| Crystal | Space group | Case | Method | Remark | Result |
|---|---|---|---|---|---|
| amorphous In-Ga oxide (In:Ga = 1:2) | - | H atom (neighbours Ga at 2.04 Å (which has 4 O); nearest O at 2.29 and 2.36 Å) with the most spin in its sphere at interstitial H (charge 0; as H on metal; nearest metals Ga at 2.0 Å, Ga at 2.7 Å, Ga at 2.8 Å, Ga at 3.0 Å and Ga at 3.1 Å) | r²SCAN | a learned potential made the glass; this form is never the stable one in HSE06 | net s spin on the atom (in its PAW sphere) 0.330 electrons |
| the aqueous cleavage of the Si-O bond of Si(OH)3-OGe(OH)3 (a cluster model of SiGe's oxide) by HF | - | 3 further explicit waters, etchant at 1 mol/L, associative path | ωB97M-V/SMD//B3LYP-D4 | this method missed its lab check | Gibbs energy barrier at 25 °C (largest rise from the reactants or any minimum reached first) 47.8 kJ/mol; log10 of the Eyring rate per bond in s⁻¹ (25 °C, 1 mol/L of etchant) 4.4; log10 of the second-order Eyring rate constant per bond in L mol⁻¹ s⁻¹ (25 °C, dilute limit) 4.4 |
| the gas-phase dissociation SiMe(NC4H8) → Si(NC4H8) + CH3 | - | ligand: pyrrolidino | ωB97M-V//ωB97X-D3(BJ) | not checked against measurements | bond dissociation energy at 0 K 3.17 eV |
| [Bi(C2H8N2)(H2O)5]³⁺ dissolved in water | - | distorted pentagonal bipyramidal, singlet, ligand bound by 2 amine N; ligand, in any protonation state: ethylenediamine | B3LYP-D4/C-PCM with no outer waters | - | O-H bond length of the most positive H 0.973 Å; zero-point energy 619.9 kJ/mol; coordination number of Bi 7 |
| Ir (iridium) | Fm-3m | interstitial fluorine, preferred site, F with 4 Ir nearest neighbors, HF as F source and H2 as by-product | r²SCAN+rVV10 on rescaled r²SCAN geometries | not checked against measurements | solution energy (without zero-point energy) 6.90 eV; solution energy (with zero-point energy from r2SCAN) 6.88 eV |
| RP Sr3Ti2O7 | - | (001) film at +3% biaxial strain, space group Cmc21, the ideal Ruddlesden-Popper cell's axes a ≤ b, single domain at 0 K and fixed strain | DFT-LDA | the same calculation in r2SCAN+rVV10 missed its lab check; the cell is polar, so this may be a frozen ferroelectric's response | mean static permittivity 47.2; static permittivity normal to the film 20.9; static permittivity along a 60.3; static permittivity along b 60.3; static permittivity along c 20.9 |
| bcc W/Os2Al3-type Ru2Al3 interface with contact planes W(110)//Ru2Al3(110) | - | from bottom to top, interface supercell of 13:3 surface cells, strain no more than 2%, close-packed rows 1° off those of the crystal before | r²SCAN + Landauer transport | this method missed its lab check on sharp joins of pure metals; an idealized interface | specific resistance 2.89 fΩ m²; mean electron reflection probability (incident from the lower W) 72.2 %; mean electron reflection probability (incident from the upper Ru2Al3) 57.0 %; Landauer conductance per area 0.2238 ×10¹⁵ S/m² |
| isolated neutral Ar–Ar diatomic system | - | lowest-energy electronic solution found, vs. two non-interacting atoms | scalar-relativistic ωB97M-V | the same calculation in r2SCAN missed its lab check on noble gases' repulsion below 80 eV | interaction energy (0.15 Å apart) 11302.6 eV; interaction energy (0.2 Å apart) 6498.3 eV; interaction energy (0.25 Å apart) 4149.4 eV; interaction energy (0.3 Å apart) 2862.1 eV; interaction energy (0.35 Å apart) 1977.8 eV; interaction energy (0.4 Å apart) 1406.4 eV |
| intralayer S interstitial in freestanding monolayer 2H-WS2 under 2% biaxial tensile strain | - | - | HSE | the same atoms are lower as another defect; not checked against measurements | binding energy of the free neutral atom to the sheet (positive if bound) -3.05 eV |
| alpha-quartz SiO2 | P3221 | Mg on Si's site next to Sn on Si's site, net spin 0 μB at charge 0 and 1 μB at charge -1 | HISS | it has rearranged away from the named sites; a lower electronic state was found; one vibration describes it poorly; the carrier changes its orbital on the way; from an extrapolated curve; such barriers missed their lab check, and real ones can be far lower | classical capture barrier from the configuration-coordinate curves (electron capture at charge 0) 0.01 eV |
| amorphous In-Ga-O with In:Ga = 3:1 | - | Ga atom (with a share of the trapped electrons; neighbours O at 1.88, 1.92 and 1.96 Å; nearest metal In at 2.78 Å; 1.61 Å from the defect) at an O vacancy (charge 0; the missing O was bonded to 2 In and 1 Ga; nearest metals Ga at 1.6 Å, In at 2.0 Å, In at 2.6 Å, In at 2.9 Å and In at 3.7 Å) | HSE06 ΔSCF on r²SCAN geometries | not checked against measurements; a learned potential made the glass | core-level Ga 2p binding-energy shift (relative to its element's mean in the defect-free film) -0.51 eV |
| cubic boron nitride | - | interstitial fluorine, chemical potentials referenced to the elemental phases | r²SCAN with HSE06 band edges | a lower state may be missing; not checked against measurements | formation energy with Fermi level in mid gap 8.70 eV; most stable charge with Fermi level in mid gap 0.00 e |
| H-terminated Si(100)-(2×1) (one H per dimer atom) | - | C atom (in C5H9O2; bonded to 3 H and C; one of 2 alike) of reacted acetylacetone (enol) (turned into C5H9O2 (with H from the slab, on Si)), adsorbate coverage of 0.85 per nm² | r²SCAN on r²SCAN+rVV10 geometries | other products may be lower | Bader charge of C (ground state) 0.05 e; Bader charge of C (with the core hole, counting its charge) -1.09 e; adsorbate's gain of Bader electrons with the core hole (which overstates the charge transfer) 0.11 |
| a-InGaZnO4 (low density, 4.75 g/cc) | - | Zn atom (bonded to 5 O; 2.57 Å from the defect) at interstitial H (charge +1; as a hydroxyl; nearest metals In at 2.5 Å, In at 2.5 Å, Zn at 2.6 Å, In at 2.7 Å and In at 2.7 Å) | r²SCAN | not checked against measurements; a learned potential made the glass; without the cell's charged background, about 0.2 eV higher per unit of positive charge; with the core hole its sign may differ | initial-state Zn 1s binding-energy shift (relative to its element's mean in the defect-free film) 0.31 eV; initial-state Zn 1s binding-energy shift (relative to the same atom without the defect) 0.34 eV |
| aqueous conversion of [MoF3(OH)(H2O)2] (distorted octahedral, triplet) to [MoF3(OH)(H2O)2] (octahedral, singlet) | - | - | LC-ωPBE-D3(BJ)/SMD//B3LYP-D4 with no outer waters | not checked against measurements | standard Gibbs energy change at 25 °C 91.4 kJ/mol |
| a vacancy of Sb beside a vacancy of Sb in free-standing monolayer antimonene (buckled honeycomb) | - | - | dielectric-dependent range-separated hybrid r²SCAN | - | most stable charge with Fermi level in mid gap 0.00 e; highest stable charge 0.00 e; lowest stable charge -1 e |
| gaseous TiEtCl2⁺ | - | singlet, cation of: dichloro(ethyl)titanium | ωB97X-D3(BJ) | - | zero-point energy 1.818 eV |
| HN(CH3)2 on Si-terminated NbSi2(10-12) | - | - | rev-vdW-DF2 | this method missed its lab check | adsorption energy (negative if bound) -1.17 eV; formation energy (against CH4(g), NH3(g) and H2(g)) 0.72 eV |
| otherwise H-terminated Ge(001)-(2×1) | - | reaction Si3H8(g) → Si2H5* + SiH3* (dissociative adsorption) at the two atoms of one dimer (bare Ge and bare Ge), A = 2.56 nm² per surface cell | rev-vdW-DF2//r²SCAN+rVV10 | not checked against measurements; one fragment hasn't reached its own site; other bonds change too | reaction energy (from the separated reactants to the product) -0.33 eV |
| hafnon (hafnium silicate) | - | silicon vacancy, charge -3, spin 1/2, about Cs symmetry, nucleus: Si with 4 O at 1.62 to 1.63 Å, 3.73 Å from the atom with the most spin | HSE | this charge is never the stable one; the isotropic part lacks core polarization | principal ²⁹Si hyperfine value (smallest in size) -23.0 MHz; principal ²⁹Si hyperfine value (middle in size) -23.2 MHz; principal ²⁹Si hyperfine value (largest in size) -31.5 MHz |
| amorphous Ga-Zn-O with Ga:Zn = 2:1 | - | Ga atom (bonded to 5 O; 3.18 Å from the defect) at an O vacancy (charge 0; the missing O was bonded to 2 Ga and 1 Zn; nearest metals Ga at 1.5 Å, Ga at 1.7 Å, Zn at 2.2 Å, Ga at 3.2 Å and Ga at 3.3 Å) | r²SCAN | not checked against measurements; a learned potential made the glass; with the core hole its sign may differ | initial-state Ga 1s binding-energy shift (relative to its element's mean in the defect-free film) -0.57 eV; initial-state Ga 1s binding-energy shift (relative to the same atom without the defect) -0.12 eV |
| gaseous InMe3(NHMe2) | - | name: (dimethylamine)trimethylindium | PBE0-D3(BJ)//ωB97X-D3(BJ) | not checked against measurements; the ion is at best metastable | anion vertical detachment energy (the anion is in loosely held pieces) 1.11 eV |
| monoclinic HfO2 | P21/c | F on O's site next to interstitial F, charge -1, spin 1/2, on the O site with 3 Hf at a mean 2.08 Å, about C1 symmetry, nucleus: F with 3 Hf at 2.19 to 2.65 Å, 1 F at 2.23 Å and 3 O at 2.35 to 2.47 Å, part of the defect, 2.65 Å from the atom with the most spin | HSE | - | net spin on the atom (in its Voronoi cell) 0.006 electrons; net p spin on the atom (in its PAW sphere) 0.001 electrons |
| 6-cation-layer free-standing (10-10) slab of hexagonal wurtzite AlN (P63mc) | - | pristine surfaces, ε_biaxial = -2% | r²SCAN+rVV10 | not checked against measurements | in-plane stress along the cell's 3.04 Å edge (of the equally strained bulk crystal, positive if tensile) -9.23 GPa; in-plane stress perpendicular to the cell's 3.04 Å edge (of the equally strained bulk crystal, positive if tensile) -8.61 GPa; in-plane shear stress magnitude along the cell's 3.04 Å edge (of the equally strained bulk crystal) 0.00 GPa; surface stress along the cell's 3.04 Å edge (positive if tensile) -3.01 N/m; surface stress perpendicular to the cell's 3.04 Å edge (positive if tensile) -0.42 N/m; magnitude of the shear surface stress along the cell's 3.04 Å edge 0.00 N/m |